DFT results

Lu2Ni3Si (No. 194)
functional: DFT-r2SCAN
current spin polarization (I_maj − I_min)/(I_maj + I_min): 0.00 %
ωp,min over all directions: 2.29 eV
highest Drude plasma frequency along any direction: 4.16 eV
ρ × λ: 21.5 10⁻¹⁶ Ω m²
best-axis ρλ product: 13.8 10⁻¹⁶ Ω m²
resistivity–mean free path product along the least favorable axis: 29.8 10⁻¹⁶ Ω m²

SiBr3F (No. 62)
functional: DFT-HSE06
calculated band gap: 5.79 eV

Ag16Cd7VSi8O32 (No. 1)
functional: DFT-r2SCAN
cell volume per atom: 13.5 A^3/atom

NdFeRu (No. 74)
functional: r2SCAN+rVV10
remark: 4f levels left out
calculated band gap: 0.00 eV